Calculated properties

| Crystal | Space group | Case | Method | Remark | Result |
|---|---|---|---|---|---|
| am-InGaZnO$_4$ | - | O atom (bonded to 1 In and 2 Ga; 2.89 Å from the defect) at an O vacancy (charge +2; the missing O was bonded to 3 In and 1 Ga; nearest metals In at 2.2 Å, Ga at 2.2 Å, In at 2.4 Å, In at 2.9 Å and Zn at 3.5 Å) | DFT (r2SCAN) | not checked against measurements; a learned potential made the glass; without the cell's charged background, about 0.2 eV higher per unit of positive charge; with the core hole its sign may differ | initial-state contribution to the O 1s binding energy shift from the average over O atoms in the defect-free film 0.31 eV; initial-state ΔBE(O 1s) vs. the same atom without the defect 0.30 eV |
| free-standing HfO$_2$ slab (parent phase: monoclinic P21/c, orientation: (001), cation layers: 6) | - | HCl adsorbed on both faces, 2 per 26 Å² on each | HSE06 on r²SCAN+rVV10 geometries | not checked against measurements; sensitive to the arrangement of H; the k-mesh can miss a band edge | EA (bulk band edge, mean of both faces) 4.04 eV |
| oxidative attack of HO$_2$⁻ on the Si–Si bond of the Si(OH)$_3$–SiH$_3$ cluster model of Si in water | - | stepwise oxidation, etchant concentration 1 mol/L, no extra explicit H2O | PBE0-D3(BJ)/SMD//B3LYP-D4 | this method missed its lab check; with so few waters the separated reactants lie too high, so the etchant seems too reactive | relative Gibbs energy of the pre-reactive complex (25 °C, separated reactants as zero) -36.8 kJ mol⁻¹; Gibbs free energy of the first transition state (Si-O bond formation and H transfer) relative to the separated reactants at 25 °C 1.1 kJ mol⁻¹; Gibbs free energy change for forming the intermediate adduct from the separated reactants at 25 °C -29.3 kJ mol⁻¹; Gibbs free energy of TS2 (Si–O formation, Si–Si and O–O cleavage, H transfer) relative to the separated reactants at 25 °C -16.6 kJ mol⁻¹; ΔG(separated reactants → product complex) at 25 °C -552.4 kJ mol⁻¹ |
| bare W(110) versus amorphous Si3N4 with 4.3 NH2 and 4.3 NH per nm² | - | initial uptake of tetrakis(dimethylamido)hafnium after the inhibitor pyrrole (100 Pa; a full layer wherever it stays), precursor at 10 Pa | transition-state theory on optB88-vdW//r²SCAN+rVV10 (no better than guessing on published processes) | r2SCAN+rVV10 missed its lab check on sticking probabilities; first steps on ideal surfaces, not a film's selectivity; one patch of a glass that a learned potential made; the slab has a lower form; this approach missed its lab check on selectivity; uptake on Si3N4 is rough; uptake on W(110) is rough | log10 of the relative uptake rate on W(110) versus Si$_3$N$_4$ at 150 °C -12.8; log10 of the relative uptake rate on W(110) versus Si$_3$N$_4$ at 250 °C -10.8; log10 of the relative uptake rate on W(110) versus Si$_3$N$_4$ at 350 °C -9.1 |
| diamond cubic Si | Fd-3m | interstitial Fe next to interstitial H, charge +2, spin 3/2, about Cs symmetry, nucleus: Si with 4 Si at 2.34 to 2.36 Å, 4.79 Å from the atom with the most spin, mean of 2 alike | hybrid DFT (HSE06) | the isotropic part lacks core polarization | eigenvalue of A(²⁹Si) closest to zero -1.57 MHz; middle principal silicon-29 HFC value by magnitude -1.64 MHz; ²⁹Si A-tensor eigenvalue of greatest magnitude -3.80 MHz |
| β-silicon nitride | - | manganese-on-silicon substitution (MnSi), charge -2, spin 5/2, about Cs symmetry, nucleus: Mn with 4 N at 1.97 to 1.99 Å, part of the defect and with the most spin | r²SCAN on HSE06 geometries | - | net spin within the atom's Voronoi cell 4.381 electrons |
| the gas-phase ion-pair formation e⁻ + NbCl3 → NbCl2⁺ + Cl⁻ + e⁻ | - | - | B2GP-PLYP-D3(BJ)//ωB97X-D3(BJ) | not checked against measurements | thermochemical threshold at 0 K 8.83 eV |
| aqueous Si(OH)$_3$-OSi(OH)$_3$ + HF + H$_3$O⁺ reaction (Si–O cleavage, SiO$_2$ cluster model) | - | with 3 extra water molecules treated explicitly, 1 mol L⁻¹ preassembled etchant, via an associative pathway | PBE0-D3(BJ)/SMD//B3LYP-D4 | this method missed its lab check | Gibbs free energy barrier at 25 °C (largest rise from the reactants or any preceding minimum) 58.3 kJ mol⁻¹; common logarithm of the transition-state theory (TST) rate per bond per second with 1 molar pre-associated etchant at 25 °C 2.6 |
| gallium phosphide | - | tungsten-on-gallium substitution (WGa), defect charge +1, spin moment 2 μ$_B$, concentration 1·10²⁰ cm⁻³, neglecting scattering by free electrons and holes | PBEsol (partly with r²SCAN force constants) + T-matrix and Boltzmann transport | the same calculation in r2SCAN missed its lab check on dopants that give free carriers; the defect's scattering is probably a little low; leaves out scattering by the defect's spin or reorientation; from a small supercell, whose images affect the defect strongly | lattice thermal conductivity at 300 K with a boundary scattering length of 20 nm 5.90 W/m·K; lattice thermal conductivity at 300 K with a boundary scattering length of 100 nm 11.5 W/m·K; lattice thermal conductivity at 300 K with a boundary scattering length of 1000 nm 20.1 W/m·K |
| gallium arsenide | - | hydrogen interstitial migration, path: the lowest for long-range travel, charge -1 | DFT (PBEsol) | the same calculation in r2SCAN missed its lab check | migration volume (positive if pressure raises the barrier) 0.8 Å3; strain derivative of the migration barrier for biaxial strain in the (001) plane (tensile positive), minimum over orientations -102 meV/%; biaxial strain sensitivity of the activation energy for migration, (001) plane, tension positive, signed maximum over orientations 45 meV/%; minimum strain derivative of the migration barrier over orientations, uniaxial stress along [110] (tensile strain positive) -116 meV/%; maximum strain derivative of the migration barrier over orientations, uniaxial stress along [110] (tensile strain positive) 22 meV/% |
| face-centered cubic potassium | - | - | RPBE + Boltzmann transport with electron-phonon scattering | the same calculation in r2SCAN missed its lab check on Hall coefficients for a constant mean free path | ordinary R$_H$ (295 K, B → 0) -5.05 ×10⁻¹⁰ m³/C; phonon-limited Hall mobility μ$_H$ at 295 K 75 cm²/Vs |
| the reaction CH3O* → HCHO* + H* on Si-terminated C54-TiSi2(111) | - | - | rev-vdW-DF2 | this method missed its lab check | reaction barrier measured from the adsorbed reactant 1.35 eV |
| single gas-phase pair of neutral Ni and Ga atoms | - | lowest state found, referenced to the free atoms | scalar-relativistic ωB97M-V | not checked against measurements | interaction energy ΔE$_{int}$ at 1.2 Å 34.80 eV; interaction energy ΔE$_{int}$ at 1.3 Å 20.83 eV; interaction energy ΔE$_{int}$ at 1.4 Å 12.24 eV; interaction energy ΔE$_{int}$ at 1.5 Å 6.892 eV; interaction energy ΔE$_{int}$ at 1.6 Å 3.554 eV; interaction energy ΔE$_{int}$ at 1.8 Å 0.263 eV |
| Y$_2$O$_3$ in non-crystalline form | - | reaction Y-O + HF → Y-F + H-O of one molecule with one Y-O bond, single reaction site picked for a low TS: breaking bond 2.32 Å, first shell of attacked Y 6 O, first shell of leaving O 3 Y, angles to the bond at leaving atom 96° and 131° | r²SCAN on r²SCAN+rVV10 geometries | the same calculation in r2SCAN+rVV10 missed its lab check on reaction energies; a learned potential made the glass; other bonds change too; the search is unsure in glasses with a metal; the molecule falls apart with no barrier | ΔE$_{rxn}$ (vs. free molecule + empty glass, negative = favourable) -1.96 eV |
| gas-phase dissociative electron attachment e⁻ + GeMe3(NHtBu) → GeMe3 + NHtBu⁻ | - | - | ωB97M-V//ωB97X-D3(BJ) | not checked against measurements | thermochemical threshold at 0 K 2.79 eV |
| clean (110) surface of tungsten | - | bis(cyclopentadienyl)dihydridomolybdenum adsorbed on a full inhibitor layer of (dimethylamino)trimethylsilane (bound by SiMe3(NMe2) → SiC5H14N* + ½ H2; 2.0 per nm²), 1.48 nm² surface unit cell | r²SCAN+rVV10 | not checked against measurements | non-dissociative adsorption energy (negative if bound) -0.62 eV |
| PH$_3$/IrSi(011), Si-terminated, axes b < a < c | - | - | detailed balance with unit sticking on r²SCAN+rVV10//rev-vdW-DF2 | the same calculation in rev-vdW-DF2 missed its lab check on binding energies | base-10 logarithm of the desorption rate constant in s⁻¹ at 200 °C 1.9; base-10 logarithm of the desorption rate constant in s⁻¹ at 300 °C 4.4; base-10 logarithm of the desorption rate constant in s⁻¹ at 400 °C 6.1 |
| rhodium | Fm$\bar{3}$m | self-supporting film (orientation (100), thickness 2.28 nm), 12 ML, T = 300 K, I ∥ [011] | PBEsol + non-self-consistent spin-orbit coupling on rescaled r²SCAN geometries | not checked against measurements | G$_{ball}$/W (ΔE$_F$ = -0.2 eV) 49.3 G₀/nm; G$_{ball}$/W (ΔE$_F$ = -0.1 eV) 49.0 G₀/nm; G$_{ball}$/W (ΔE$_F$ = +0.1 eV) 50.3 G₀/nm; G$_{ball}$/W (ΔE$_F$ = +0.2 eV) 51.1 G₀/nm |
| wurtzite ZnS | - | stress-free, single domain | r²SCAN+rVV10 | not checked against measurements | C11 130 GPa; C12 62 GPa; C13 48 GPa; C33 155 GPa; C44 29 GPa |
| wurtzite GaN with Li on 8.33% of the cation sites and Nb on 8.33% of the cation sites | - | stress-free, one quasi-random Ga40Li4Nb4N48 cell, single domain | r²SCAN+rVV10 | not checked against measurements | C11 306 GPa; C12 129 GPa; C13 93 GPa; C33 291 GPa; C44 81 GPa |
| Ru/Cu(111) (single adatom) | - | - | DFT (PBEsol) | the same calculation in r2SCAN+rVV10 missed its lab check on metal adatoms | E$_b$ of the adatom relative to the free atom (negative = bound) -3.868 eV |
| Cl substituting for Al at the coincidence interface of Al-terminated θ-CuAl2(001) with Ti(0001) | - | substituting for Al on the interface plane, one solute atom per 1.08 nm², matched at 3:15 surface cells, rotated by 15°, Ti strained by 0.1% and -3.6% | DFT (r2SCAN) | not checked against measurements; an idealized interface, with no sites tried inside the Ti; the partner has distorted; the host has moments that may be an artifact; the interface was relaxed in a higher electronic state; the solute relaxes over 1 Å off that site | impurity segregation energy with respect to a substitutional lattice site in bulk CuAl$_2$ (negative if bound) -1.37 eV |
| gas-phase reaction Al(CH3CH(CH2)CH3)2(N(CH3)2) → AlH(CH3CH(CH2)CH3)(N(CH3)2) + CH3C(CH2)CH3 | - | - | ωB97M-V//PBE0-D3(BJ) | this method missed its lab check | 298 K enthalpy of reaction 105.2 kJ mol⁻¹ |
| rock-salt Al$_{0.67}$Sc$_{0.33}$N doped with 16.7 at.% In (cation basis) | - | zero stress, one Al$_{24}$Sc$_{16}$In$_8$N$_{48}$ special quasirandom structure (SQS) | DFT-LDA | the same calculation in HSE06 missed its lab check | computed VBM–CBM gap (counting any defect levels) 1.54 eV |